Relaxed structures from a DFT study of interstitial Li at the Lomer edge dislocation in C (Fd-3m)

They can include metastable forms and reference structures, such as a clean host or a free molecule. Learned potentials proposed many of the starting structures, and made any amorphous part.

The defect in the dipole's cell (C560Li, net moment 1 μB), relaxed in r2SCAN:
561
Lattice="12.608 -12.6352 -1.2587 12.6073 12.6352 1.2585 0 0 10.0687" pbc="T T T"
C 12.621 -11.265 -0.001
C 13.987 -10.377 -0.001
C 11.485 -10.323 -0.001
C 12.909 -7.664 -0.001
C 15.442 -7.691 -0.002
C 7.976 -7.567 -0.001
C 10.437 -7.627 -0.001
C 11.685 -6.756 -0.001
C 14.185 -6.772 -0.001
C 16.743 -6.788 -0.002
C 6.721 -6.735 -0.001
C 9.223 -6.739 -0.001
C 5.481 -4.231 -0.001
C 7.961 -4.231 -0.001
C 10.393 -4.132 -0.001
C 12.854 -4.072 -0.002
C 15.389 -4.042 -0.005
C 17.979 -4.006 -0.02
C 20.621 -3.955 0.012
C 6.721 -3.433 -0.001
C 4.312 -3.304 -0.001
C 9.131 -3.304 -0.001
C 11.549 -3.19 -0.001
C 14.046 -3.152 -0.003
C 16.61 -3.105 -0.008
C 22.021 -3.068 0.005
C 19.245 -3.027 0.004
C 5.924 -0.847 -0.001
C 7.521 -0.847 -0.001
C 0.998 -0.467 -0.002
C 3.502 -0.544 -0.001
C 9.945 -0.544 -0.001
C 12.455 -0.472 -0.001
C 14.982 -0.428 -0.001
C 23.697 -0.408 -0.005
C 17.569 -0.327 -0.006
C 21.168 -0.265 -0.002
C 12.484 -12.153 1.26
C 14.069 -9.482 1.258
C 11.569 -9.434 1.259
C 12.87 -8.559 1.258
C 15.411 -8.602 1.258
C 10.405 -8.495 1.259
C 6.721 -5.9 1.258
C 9.221 -5.893 1.258
C 11.682 -5.874 1.258
C 14.181 -5.865 1.258
C 16.74 -5.862 1.258
C 19.319 -5.848 1.258
C 5.469 -5.067 1.258
C 7.973 -5.066 1.258
C 10.431 -5.002 1.258
C 12.9 -4.967 1.258
C 15.431 -4.952 1.258
C 18.011 -4.922 1.258
C 6.722 -2.625 1.258
C 4.381 -2.438 1.258
C 9.064 -2.438 1.258
C 11.456 -2.297 1.258
C 13.95 -2.255 1.258
C 16.5 -2.201 1.258
C 19.042 -2.214 1.258
C 22.163 -2.15 1.258
C 5.638 -1.675 1.258
C 7.806 -1.674 1.258
C 3.323 -1.433 1.258
C 10.124 -1.433 1.258
C 12.591 -1.361 1.258
C 15.105 -1.319 1.258
C 17.677 -1.261 1.258
C 23.579 -1.302 1.258
C 21.174 -1.068 1.258
Li 19.442 -0.427 1.258
C 5.171 1.19 1.258
C 8.274 1.191 1.258
C 2.541 1.313 1.258
C 10.907 1.312 1.258
C 13.441 1.362 1.258
C 15.917 1.431 1.258
C 22.768 1.459 1.258
C 18.247 1.675 1.258
C 20.435 1.697 1.258
C 6.721 2.076 1.258
C 3.978 2.186 1.258
C 9.466 2.188 1.258
C 12.068 2.257 1.258
C 14.58 2.298 1.258
C 16.982 2.436 1.258
C 21.695 2.455 1.258
C 19.334 2.628 1.258
C 5.423 4.904 1.257
C 8.013 4.909 1.258
C 10.602 4.952 1.258
C 13.142 4.97 1.258
C 15.616 5.002 1.258
C 18.076 5.066 1.258
C 6.716 5.849 1.258
C 9.294 5.861 1.258
C 11.86 5.868 1.258
C 14.365 5.876 1.258
C 16.828 5.893 1.258
C 15.656 8.503 1.257
C 10.641 8.61 1.258
C 13.191 8.567 1.257
C 14.5 9.446 1.257
C 12 9.494 1.258
C 12.62 -11.265 2.518
C 13.986 -10.377 2.517
C 11.485 -10.322 2.522
C 12.909 -7.664 2.517
C 15.442 -7.69 2.517
C 7.975 -7.567 2.517
C 10.437 -7.627 2.518
C 11.685 -6.756 2.517
C 14.185 -6.772 2.517
C 16.743 -6.788 2.518
C 6.721 -6.735 2.517
C 9.222 -6.739 2.517
C 5.481 -4.231 2.517
C 7.961 -4.231 2.517
C 10.393 -4.132 2.517
C 12.854 -4.072 2.518
C 15.389 -4.042 2.521
C 17.979 -4.006 2.535
C 20.621 -3.955 2.503
C 6.721 -3.433 2.517
C 4.312 -3.304 2.517
C 9.131 -3.304 2.517
C 11.549 -3.19 2.517
C 14.046 -3.151 2.518
C 16.61 -3.105 2.523
C 22.021 -3.068 2.51
C 19.245 -3.027 2.511
C 5.924 -0.847 2.517
C 7.521 -0.847 2.517
C 0.998 -0.467 2.517
C 3.502 -0.544 2.517
C 9.945 -0.544 2.517
C 12.455 -0.472 2.517
C 14.982 -0.428 2.517
C 23.697 -0.408 2.52
C 17.569 -0.327 2.522
C 21.169 -0.265 2.518
C 5.003 0.313 2.517
C 8.442 0.313 2.517
C 2.401 0.428 2.517
C 11.047 0.427 2.517
C 13.579 0.474 2.517
C 16.09 0.542 2.516
C 22.607 0.585 2.534
C 18.517 0.844 2.523
C 20.184 0.871 2.526
C 6.721 3.001 2.516
C 4.043 3.09 2.517
C 9.399 3.093 2.516
C 11.984 3.152 2.516
C 14.491 3.191 2.516
C 16.917 3.302 2.517
C 21.75 3.314 2.518
C 19.331 3.434 2.517
C 5.407 3.971 2.516
C 8.031 3.975 2.516
C 10.636 4.038 2.516
C 13.183 4.073 2.516
C 15.652 4.131 2.516
C 18.089 4.23 2.517
C 20.573 4.234 2.517
C 16.829 6.74 2.516
C 9.293 6.791 2.516
C 11.86 6.777 2.516
C 14.366 6.76 2.516
C 15.617 7.632 2.516
C 8.006 7.74 2.516
C 10.605 7.697 2.516
C 13.145 7.67 2.516
C 14.598 10.34 2.516
C 12.113 10.392 2.516
C 13.469 11.279 2.516
C 12.476 -12.155 3.776
C 14.069 -9.483 3.776
C 11.569 -9.434 3.777
C 12.87 -8.559 3.777
C 15.411 -8.602 3.776
C 10.404 -8.497 3.776
C 6.721 -5.9 3.775
C 9.221 -5.893 3.775
C 11.682 -5.874 3.776
C 14.182 -5.865 3.777
C 16.739 -5.864 3.781
C 19.32 -5.847 3.775
C 5.468 -5.067 3.775
C 7.973 -5.066 3.775
C 10.431 -5.002 3.775
C 12.9 -4.967 3.776
C 15.431 -4.953 3.778
C 18.009 -4.923 3.782
C 6.722 -2.624 3.775
C 4.378 -2.438 3.775
C 9.065 -2.437 3.775
C 11.461 -2.297 3.775
C 13.966 -2.255 3.776
C 16.559 -2.192 3.777
C 22.09 -2.176 3.772
C 19.29 -2.082 3.759
C 5.637 -1.675 3.775
C 7.807 -1.674 3.775
C 3.319 -1.432 3.775
C 10.126 -1.432 3.775
C 12.597 -1.359 3.776
C 15.126 -1.312 3.777
C 23.54 -1.298 3.776
C 17.755 -1.199 3.778
C 20.928 -1.168 3.762
C 5.17 1.19 3.775
C 8.274 1.191 3.775
C 2.54 1.313 3.776
C 10.907 1.313 3.775
C 13.441 1.362 3.775
C 15.917 1.431 3.775
C 22.768 1.458 3.783
C 18.248 1.669 3.778
C 20.428 1.683 3.781
C 6.721 2.076 3.775
C 3.977 2.186 3.775
C 9.466 2.188 3.775
C 12.068 2.257 3.775
C 14.58 2.298 3.775
C 16.984 2.433 3.775
C 21.689 2.449 3.779
C 19.333 2.624 3.775
C 5.423 4.904 3.775
C 8.013 4.909 3.775
C 10.602 4.952 3.775
C 13.142 4.97 3.775
C 15.616 5.002 3.775
C 18.076 5.065 3.775
C 6.716 5.849 3.775
C 9.294 5.861 3.774
C 11.86 5.868 3.775
C 14.365 5.876 3.775
C 16.828 5.893 3.775
C 15.656 8.503 3.775
C 10.641 8.61 3.774
C 13.191 8.567 3.776
C 14.5 9.446 3.775
C 12 9.494 3.775
C 12.615 -11.268 5.033
C 13.984 -10.378 5.033
C 11.479 -10.328 5.034
C 12.909 -7.663 5.034
C 15.442 -7.691 5.035
C 7.975 -7.568 5.034
C 10.437 -7.628 5.034
C 11.685 -6.756 5.034
C 14.186 -6.771 5.034
C 16.743 -6.788 5.036
C 6.721 -6.736 5.034
C 9.222 -6.739 5.034
C 5.481 -4.231 5.034
C 7.961 -4.231 5.034
C 10.395 -4.131 5.034
C 12.859 -4.07 5.034
C 15.401 -4.037 5.035
C 18.002 -3.977 5.034
C 20.635 -3.962 5.029
C 6.721 -3.433 5.034
C 4.31 -3.304 5.034
C 9.132 -3.303 5.034
C 11.552 -3.19 5.034
C 14.055 -3.149 5.034
C 16.635 -3.093 5.035
C 22.012 -3.08 5.031
C 19.317 -2.994 5.029
C 5.923 -0.847 5.034
C 7.521 -0.847 5.034
C 0.989 -0.469 5.034
C 3.499 -0.545 5.034
C 9.946 -0.544 5.034
C 12.458 -0.472 5.034
C 14.991 -0.426 5.034
C 23.675 -0.417 5.034
C 17.599 -0.316 5.034
C 21.068 -0.306 5.031
C 5.002 0.313 5.034
C 8.442 0.314 5.034
C 2.398 0.428 5.034
C 11.048 0.428 5.034
C 13.582 0.475 5.034
C 16.097 0.544 5.034
C 22.577 0.56 5.035
C 18.533 0.84 5.034
C 20.14 0.847 5.034
C 6.721 3.001 5.034
C 4.042 3.09 5.034
C 9.399 3.093 5.034
C 11.984 3.152 5.033
C 14.491 3.191 5.033
C 16.918 3.301 5.034
C 21.747 3.311 5.035
C 19.331 3.432 5.034
C 5.407 3.972 5.034
C 8.032 3.975 5.034
C 10.636 4.039 5.033
C 13.183 4.073 5.033
C 15.652 4.131 5.033
C 18.089 4.229 5.033
C 20.572 4.232 5.034
C 16.829 6.74 5.034
C 9.293 6.792 5.031
C 11.861 6.776 5.033
C 14.366 6.76 5.034
C 15.617 7.632 5.034
C 8.007 7.743 5.028
C 10.605 7.696 5.032
C 13.145 7.669 5.034
C 14.59 10.339 5.034
C 12.085 10.387 5.034
C 13.457 11.28 5.034
C 12.476 -12.155 6.291
C 14.068 -9.483 6.291
C 11.568 -9.434 6.29
C 12.87 -8.559 6.29
C 15.41 -8.603 6.292
C 10.403 -8.497 6.291
C 6.721 -5.9 6.292
C 9.221 -5.893 6.292
C 11.683 -5.874 6.292
C 14.184 -5.864 6.292
C 16.744 -5.857 6.292
C 19.324 -5.844 6.292
C 5.468 -5.067 6.292
C 7.973 -5.066 6.292
C 10.432 -5.001 6.292
C 12.902 -4.967 6.292
C 15.436 -4.949 6.292
C 18.024 -4.906 6.292
C 6.721 -2.624 6.292
C 4.377 -2.438 6.292
C 9.066 -2.437 6.292
C 11.463 -2.297 6.292
C 13.97 -2.254 6.292
C 16.571 -2.188 6.292
C 22.081 -2.179 6.292
C 19.316 -2.073 6.292
C 5.636 -1.674 6.292
C 7.807 -1.674 6.292
C 3.317 -1.433 6.292
C 10.126 -1.432 6.292
C 12.599 -1.359 6.292
C 15.132 -1.31 6.292
C 23.529 -1.302 6.292
C 17.767 -1.193 6.292
C 20.896 -1.182 6.292
C 5.17 1.19 6.292
C 8.274 1.191 6.292
C 2.538 1.312 6.292
C 10.907 1.313 6.292
C 13.442 1.362 6.292
C 15.918 1.432 6.292
C 22.751 1.443 6.292
C 18.246 1.67 6.292
C 20.422 1.676 6.292
C 6.721 2.076 6.292
C 3.977 2.186 6.292
C 9.466 2.188 6.292
C 12.068 2.257 6.292
C 14.581 2.298 6.292
C 16.984 2.433 6.292
C 21.682 2.442 6.292
C 19.332 2.622 6.292
C 5.423 4.905 6.293
C 8.014 4.91 6.292
C 10.602 4.952 6.292
C 13.142 4.97 6.292
C 15.616 5.001 6.292
C 18.076 5.065 6.292
C 6.718 5.85 6.292
C 9.294 5.861 6.291
C 11.86 5.868 6.292
C 14.365 5.876 6.292
C 16.828 5.893 6.292
C 15.654 8.503 6.292
C 10.64 8.608 6.291
C 13.188 8.567 6.292
C 14.496 9.446 6.292
C 11.992 9.491 6.292
C 12.62 -11.265 7.549
C 13.986 -10.378 7.55
C 11.484 -10.322 7.545
C 12.909 -7.664 7.549
C 15.442 -7.691 7.549
C 7.975 -7.567 7.55
C 10.437 -7.628 7.549
C 11.685 -6.756 7.55
C 14.185 -6.772 7.549
C 16.743 -6.788 7.548
C 12.859 -4.07 7.55
C 15.4 -4.037 7.549
C 18.002 -3.977 7.55
C 14.054 -3.149 7.55
C 16.635 -3.093 7.549
C 14.991 -0.426 7.55
C 23.675 -0.417 7.549
C 17.599 -0.316 7.55
C 16.097 0.544 7.55
C 22.577 0.56 7.548
C 21.747 3.311 7.549
C 19.331 3.432 7.55
C 20.572 4.232 7.55
C 6.721 -6.735 7.55
C 9.222 -6.739 7.55
C 5.481 -4.231 7.551
C 7.961 -4.231 7.55
C 10.395 -4.132 7.55
C 20.635 -3.962 7.555
C 6.721 -3.433 7.551
C 4.311 -3.304 7.551
C 9.132 -3.303 7.55
C 11.552 -3.19 7.55
C 22.012 -3.08 7.553
C 19.317 -2.994 7.555
C 5.923 -0.847 7.551
C 7.521 -0.847 7.551
C 0.989 -0.469 7.55
C 3.499 -0.545 7.55
C 9.946 -0.544 7.55
C 12.458 -0.472 7.55
C 21.068 -0.306 7.553
C 5.002 0.313 7.551
C 8.442 0.314 7.551
C 2.398 0.428 7.55
C 11.048 0.428 7.551
C 13.582 0.475 7.55
C 18.533 0.84 7.55
C 20.14 0.847 7.55
C 6.721 3.001 7.551
C 4.042 3.09 7.551
C 9.399 3.093 7.551
C 11.984 3.153 7.551
C 14.491 3.191 7.551
C 16.918 3.301 7.55
C 5.408 3.972 7.551
C 8.032 3.975 7.551
C 10.636 4.039 7.551
C 13.183 4.073 7.551
C 15.652 4.131 7.551
C 18.089 4.229 7.551
C 16.828 6.74 7.551
C 9.295 6.79 7.551
C 11.86 6.776 7.551
C 14.365 6.76 7.551
C 15.617 7.632 7.551
C 8.011 7.739 7.551
C 10.605 7.695 7.551
C 13.144 7.67 7.551
C 14.587 10.339 7.551
C 12.078 10.386 7.551
C 13.453 11.278 7.551
C 12.484 -12.153 8.807
C 14.069 -9.483 8.808
C 11.569 -9.434 8.807
C 12.87 -8.559 8.808
C 15.411 -8.602 8.808
C 10.405 -8.495 8.808
C 6.721 -5.9 8.809
C 9.221 -5.893 8.809
C 11.682 -5.874 8.808
C 14.182 -5.865 8.807
C 16.739 -5.864 8.803
C 19.32 -5.847 8.809
C 5.468 -5.067 8.809
C 7.973 -5.066 8.809
C 10.431 -5.002 8.809
C 12.9 -4.968 8.808
C 15.431 -4.953 8.806
C 18.009 -4.924 8.802
C 6.722 -2.624 8.809
C 4.378 -2.438 8.809
C 9.065 -2.437 8.809
C 11.461 -2.297 8.809
C 13.966 -2.255 8.808
C 16.559 -2.192 8.807
C 22.09 -2.176 8.812
C 19.29 -2.082 8.825
C 5.637 -1.675 8.809
C 7.807 -1.674 8.809
C 3.319 -1.432 8.809
C 10.126 -1.432 8.809
C 12.597 -1.359 8.808
C 15.126 -1.312 8.807
C 23.54 -1.298 8.808
C 17.755 -1.199 8.806
C 20.928 -1.168 8.822
C 5.17 1.19 8.809
C 8.274 1.191 8.809
C 2.54 1.313 8.809
C 10.907 1.313 8.809
C 13.441 1.362 8.809
C 15.917 1.431 8.809
C 22.768 1.458 8.801
C 18.248 1.669 8.806
C 20.428 1.683 8.803
C 6.722 2.076 8.809
C 3.977 2.185 8.809
C 9.466 2.188 8.809
C 12.068 2.257 8.809
C 14.58 2.298 8.809
C 16.984 2.433 8.81
C 21.689 2.449 8.805
C 19.333 2.623 8.809
C 5.423 4.905 8.808
C 8.014 4.91 8.809
C 10.602 4.952 8.81
C 13.142 4.97 8.809
C 15.616 5.002 8.809
C 18.076 5.065 8.809
C 6.718 5.85 8.809
C 9.294 5.861 8.81
C 11.86 5.868 8.81
C 14.365 5.876 8.809
C 16.828 5.893 8.809
C 15.654 8.503 8.809
C 10.64 8.608 8.81
C 13.188 8.567 8.809
C 14.496 9.446 8.809
C 11.992 9.491 8.809
C 22.607 0.584 10.049
C 5.003 0.313 10.068
C 8.442 0.313 10.068
C 2.401 0.428 10.067
C 11.047 0.427 10.068
C 13.579 0.474 10.067
C 16.09 0.542 10.068
C 18.517 0.844 10.061
C 20.184 0.871 10.058
C 6.721 3.001 10.068
C 4.043 3.09 10.067
C 9.399 3.093 10.068
C 11.984 3.152 10.068
C 14.491 3.191 10.068
C 16.917 3.302 10.067
C 21.75 3.314 10.065
C 19.331 3.434 10.067
C 5.407 3.972 10.067
C 8.032 3.975 10.068
C 10.636 4.039 10.068
C 13.183 4.073 10.068
C 15.652 4.131 10.068
C 18.089 4.23 10.067
C 20.573 4.234 10.067
C 16.829 6.74 10.068
C 9.293 6.792 10.07
C 11.86 6.776 10.068
C 14.366 6.76 10.068
C 15.617 7.632 10.068
C 8.007 7.743 10.074
C 10.605 7.696 10.069
C 13.145 7.67 10.068
C 14.59 10.339 10.067
C 12.085 10.387 10.067
C 13.457 11.279 10.067
